At the rev-vdW-DF2 level, cyclo[CH(O)CHCHCHCHCH](ads) + O(ads) → cyclo[CCH(O)CHCHCHCH](ads) + OH(ads) on Ru(10-11) shows a C-H distance in the transition state (breaking bond) of 1.54 Å, a H-O distance in the transition state (forming bond) of 1.14 Å, a magnitude of the transition state's imaginary frequency (rigid slab) of 991 cm-1, a net Bader charge on the adsorbate in the transition state of -1.60 e and a zero-point correction to the forward barrier of -0.17 eV. At the HSE06 ΔSCF on r²SCAN+rVV10 geometries level, an I atom (in HfI3; bonded to Hf; accepting an H bond from N; one of 3 alike) of the adsorbed product of the step N-H* + HfI4 → N-HfI3* + HI on β-Si3N4 (0001) facet functionalized with NH2 at 6.0/nm² and NH at 6.0/nm² (adsorbed at a surface density of 0.67 × 10¹⁴ per cm²) (remark: not checked against measurements; the product may have lower forms) shows a core-level I 3d5/2 binding-energy shift (relative to I bonded to Hf in gaseous HfI4) of -3.93 eV. At the r2SCAN level, an In atom (bonded to 5 O; to 6 O without the defect; 2.49 Å from the defect) at an O vacancy holding one H (charge -1; as H on metal; the missing O was bonded to 3 In and 1 Ga; nearest metals Ga at 1.6 Å, In at 2.3 Å, In at 2.6 Å, In at 3.0 Å and In at 3.6 Å) in amorphous In-Ga-O with In:Ga = 3:1 (remark: not checked against measurements; a learned potential made the glass; it may ionize in a larger cell; metals trap two of the electrons, and in HSE06 such forms are almost never as stable as charge +1; without the cell's charged background, about 0.2 eV higher per unit of positive charge; with the core hole its sign may differ) shows an initial-state In 1s binding-energy shift (relative to its element's mean in the defect-free film) of 0.29 eV and an initial-state In 1s binding-energy shift (relative to the same atom without the defect) of 0.24 eV. At the harmonic transition-state theory on optB88-vdW//rev-vdW-DF2 level, the elementary step Ti(CH3)Cl2* + * → Ti(CH3)Cl* + Cl* on C54-TiSi2(111) with Si termination (remark: the same calculation in rev-vdW-DF2 missed its lab check on barriers; a pose that displaces a surface atom is lower) shows a log10 of the forward rate constant in s⁻¹ (200 °C) of 10.5, a log10 of the forward rate constant in s⁻¹ (300 °C) of 10.9 and a log10 of the forward rate constant in s⁻¹ (400 °C) of 11.3. According to rev-vdW-DF2, atomic Ni adsorbed on Ni/Si-terminated NiSi(111) precovered with 13.0 Si per nm² (1.16 nm² cell) (remark: this method missed its lab check on clean surfaces) has a formation energy (against Ni(s)) of -0.41 eV and a change in adsorption energy from the clean surface (positive if weaker) of 0.10 eV. According to unimolecular rate theory on PBE0-D3(BJ), gaseous MoOI4 (10 Pa in 100 Pa of N2) (remark: the same calculation in ωB97M-V missed its lab check on main-group rates) has a log10 of an upper bound on the total one-step unimolecular decomposition rate in s⁻¹ (100 °C) of 2.2, a log10 of an upper bound on the total one-step unimolecular decomposition rate in s⁻¹ (200 °C) of 4.0, a log10 of an upper bound on the total one-step unimolecular decomposition rate in s⁻¹ (300 °C) of 5.0 and a log10 of an upper bound on the total one-step unimolecular decomposition rate in s⁻¹ (400 °C) of 5.6. According to transition-state theory on r²SCAN+rVV10 (no better than guessing on published processes), the initial uptake of MoO2Cl2 after the inhibitor butylphosphonic acid (100 Pa; a layer with a one-molecule gap in each cell wherever it stays) on amorphous MoO3 (a proxy for native Mo oxide) versus amorphous HfO2 at OH coverages of 4.1 and 6.7 nm⁻² respectively (precursor pressure at the surface 10 Pa) (remark: this method missed its lab check on sticking probabilities; first steps on ideal surfaces, not a film's selectivity; one patch of a glass that a learned potential made; the limits are for a further step that takes 1 s or no time; this approach missed its lab check on selectivity; uptake on HfO2 is rough; uptake on oxidised Mo is rough) has a lower limit of log10 of the uptake rate on oxidised Mo over that on HfO2 (250 °C) of -3.2, a lower limit of log10 of the uptake rate on oxidised Mo over that on HfO2 (400 °C) of -3.4, a lower limit of log10 of the uptake rate on oxidised Mo over that on HfO2 (550 °C) of -3.1, a upper limit of log10 of the uptake rate on oxidised Mo over that on HfO2 (250 °C) of -0.5, a upper limit of log10 of the uptake rate on oxidised Mo over that on HfO2 (400 °C) of -0.3 and a upper limit of log10 of the uptake rate on oxidised Mo over that on HfO2 (550 °C) of -0.3. At the ωB97M-V/C-PCM//B3LYP-D4 level, the cleavage of the Si–Ge bond by aqueous OH⁻ in the Si(SiH3)2(OH)-GeH3 cluster model of SiGe (3 extra explicit H2O, [etchant] = 1 M, direct route, no adduct) (remark: this method missed its lab check; ωB97M-V's barriers for Ge and SiGe are far above those from measured etch rates) shows a Gibbs energy barrier at 25 °C (largest rise from the reactants or any minimum reached first) of 52.3 kJ/mol and a log10 of the Eyring rate per bond in s⁻¹ (25 °C, 1 mol/L of etchant) of 3.6. According to transition-state theory on r²SCAN+rVV10, the reaction MoCl5 → MoCl4* + Cl* at a full inhibitor layer of 1,2,4-triazole (bound by triazole → C2H2N3* + ½ H2; 5.6 per nm²) on bare TiN(100) surface (supercell area 1.78 nm², p_gas = 10 Pa) (remark: not checked against measurements; its electronic state is in doubt; with estimated vibrations) has a Arrhenius activation energy of the reaction from the adsorbed state (400 °C) of 1.72 eV, a log10 of the prefactor of the reaction from the adsorbed state in s⁻¹ (400 °C) of 13.2, a log10 of the rate constant of the reaction from the adsorbed state in s⁻¹ (400 °C) of 0.3, a log10 of the reverse rate constant in s⁻¹ (400 °C) of -0.4 and a log10 of the forward rate per site in s⁻¹, ignoring the reverse reaction (400 °C) of -5.7. At the r²SCAN+rVV10 level, monoclinic (P21/c) ZrO2 with Se on 1.56% of the anion sites (no applied stress or strain, modeled with a Zr32O63Se cell) shows a density of 5.905 g/cm³ and an effective polar phonon frequency of 338 cm-1. According to HSE06, a Pt interstitial defect in carbon (C) (space group Fd-3m) (remark: a lower state may be missing; a charge may not be stable; this method missed its lab check) has a lowest stable charge of -2 e. According to HSE06 (relaxed in HSE06), oxygen vacancy in amorphous mixed In–Zn oxide, metal ratio In:Zn = 1:1 (averaged over sites) (remark: a learned potential made the glass; not checked against measurements; the RPA puts such levels lower in energy; leaves out sites that trap nothing, so probably too deep for the whole film; some of its traps are shallow in r2SCAN, and may ionise in a larger cell) has a transition level below conduction band (+2/0) of -0.24 eV, a transition level below conduction band (+2/0, after any downhill hop at each charge) of -0.38 eV and a transition level below conduction band (+2/0, with both charges kept at one site) of -0.10 eV.